Calculated properties

(CH₃)₃CNH₂* → CH₃C(CH₂)(CH₃)NH₂* + H* on Mo(110) already carrying 1.7 × 10¹⁴ C₆H₆/cm², 1.75 nm² of surface per periodic cell; RPBE//rev-vdW-DF2; activation barrier from the adsorbed reactant 0.98 eV
dissociation of adsorbed HF into adsorbed F and H on Rh(100); rev-vdW-DF2 (remark: this method missed its lab check); activation barrier from the adsorbed reactant 0.38 eV; energy of the transition state relative to the gas-phase reactant 0.18 eV
the reaction Ni(CH2CHCH2)(Cp)* → Ni(cyclo[CCHCHCHCH])(CH2CHCH2)* + H* on Al-terminated NiAl(100); r²SCAN+rVV10//rev-vdW-DF2 (remark: the same calculation in rev-vdW-DF2 missed its lab check); activation barrier from the adsorbed reactant 1.44 eV; energy of the transition state relative to the gas-phase reactant -2.44 eV
*CH₃OH → *CH₃O + *H on Ru(101̄5) predosed with oxygen to 8.9 atoms nm⁻², 1.35 nm² of surface per periodic cell; optB88-vdW//rev-vdW-DF2 (remark: the same calculation in rev-vdW-DF2 missed its lab check on clean surfaces' barriers; the layer rearranges into a higher form than its reference, and a lower one may exist; the search may have missed a lower arrangement of the layer); activation barrier from the adsorbed reactant 1.42 eV; reverse activation barrier from the separately adsorbed products 1.05 eV; energy of the transition state less that on the clean surface, both relative to the gas 0.83 eV
reaction Ir(C2H4)2(Cp)* → Ir(C2H4)2* + (Cp)* on Ir(211) precovered with 7.7 CO per nm², 1.82 nm² of surface per periodic cell; r²SCAN+rVV10//rev-vdW-DF2 (remark: the same calculation in rev-vdW-DF2 missed its lab check on clean surfaces' barriers; the barrier may be too high, as the path starts above the reactants' lowest state; DFT didn't follow the whole path); activation barrier from the adsorbed reactant 2.28 eV; energy of the transition state relative to the gas-phase reactant -0.06 eV
AlI₃* → AlI₂* + I* on Cl-precovered, Al-terminated Al₃Ti(110) (10.0 Cl/nm²), 1.4 nm² of surface per periodic cell; rev-vdW-DF2 (remark: this method missed its lab check on clean surfaces' barriers; the surface itself rearranges; the layer has a lower arrangement that the search missed; may include a further rebuilding of the surface); activation barrier from the adsorbed reactant 1.37 eV
reaction Al(C2H5)* → Al* + C2H5* on Al/Cu-terminated θ-CuAl2(101); RPBE//rev-vdW-DF2; activation barrier from the adsorbed reactant 0.95 eV